Calculated properties

formula  symmetry  case  method  remark  surface energy per unit area [J/m^2]
(110)-oriented Zr₄Al surface  I4/m, no. 87  5.0-Å-thick slab  DFT (PBEsol)  -  2.02
(010)-oriented RhNiCu₂ surface  C2/m, no. 12  3.8-Å-thick slab  DFT (PBEsol)  -  2.34
(001)-oriented Cr₂Ta₂C₃ surface  C2/m, no. 12  9.7-Å-thick slab  hybrid DFT (HSE06)  doubtful: it includes the strain energy of another functional's geometry  1.47
LaRhGa  P4/nmm  (100) surface, 10.7 Å film  PET-MAD-S 1.6 (machine-learned potential)  -  1.05
AgBr3  R-3m  (11-20) surface, 12.5 Å film  HSEsol  doubtful: it includes the strain energy of another functional's geometry  0.10
(010)-oriented Hf₂TaMoSi₂ surface  Pmc2₁, no. 26  16.5-Å-thick slab  HISS  doubtful: it includes the strain energy of another functional's geometry  2.94
(111)-oriented PuGe₃ surface  Pm-3m, no. 221  4.8-Å-thick slab  SevenNet-0 (machine-learned potential)  not the ground state  0.60
(10-10)-oriented Y₂Ir₃Ga surface  P6₃/mmc, no. 194  14.2-Å-thick slab  DFT (PBEsol)  -  2.13
ScGaO3  P63/mmc  (10-10) surface, 11.4 Å film  DFT (PBEsol)  -  0.88
(110)-oriented IrNiSi surface  F-43m, no. 216  15.4-Å-thick slab  PET-OMat-S (machine-learned potential)  -  2.01
(110)-oriented Au₅Ag₄Al surface  P4/mmm, no. 123  8.3-Å-thick slab  PET-MAD-S 1.6 (machine-learned potential)  -  1.01
NbAu2  P6/mmm  (11-20) surface, 4.6 Å film  HISS  doubtful: it includes the strain energy of another functional's geometry  1.60
(110)-oriented Heusler Ni₂CuSb surface  -  8.3-Å-thick slab  hybrid DFT (HSE06)  doubtful: it includes the strain energy of another functional's geometry  1.15
(010)-oriented KGa surface  Pnma, no. 62  8.9-Å-thick slab  hybrid DFT (HSE06)  doubtful: it includes the strain energy of another functional's geometry  0.46
SrLaAgSTe2  Cmcm  (010) surface, 7.2 Å film  BEEF-vdW  doubtful: it includes the strain energy of another functional's geometry  0.50
(010)-oriented PbCdSn₂Te₄ surface  C2/m, no. 12  8.8-Å-thick slab  DFT (r2SCAN)  -  0.20
TiTe4  P4/mcc  (110) surface, 9.1 Å film  MACE-MPA-0 (machine-learned potential)  -  0.16
(110)-oriented AgCu₂ surface  I4/mmm, no. 139  3.8-Å-thick slab  vdW-DF-C09  -  1.83
(10-10)-oriented Sc₂TiZn₆ surface  P6/mmm, no. 191  19.2-Å-thick slab  hybrid DFT (HSE06)  doubtful: it includes the strain energy of another functional's geometry  1.52
(100)-oriented MnPtCu₂ surface  I4/mmm, no. 139  5.5-Å-thick slab  r²SCAN+rVV10  doubtful: it includes the strain energy of another functional's geometry  2.15
(001)-oriented Ra₂GeO₄ surface  I4/mmm, no. 139  13.3-Å-thick slab  r²SCAN+D3(BJ)  -  0.43
(100)-oriented YScIn₂N₄ surface  I-4m2, no. 119  4.7-Å-thick slab  DFT (r2SCAN)  -  0.97
(10-10)-oriented Sc₆ZnBi₂ surface  P-62m, no. 189  6.7-Å-thick slab  hybrid DFT (HSE06)  doubtful: it includes the strain energy of another functional's geometry  0.99
(110)-oriented Sc₃BC₃ surface  P4/mmm, no. 123  7.0-Å-thick slab  SevenNet-l3i5 (machine-learned potential)  -  1.14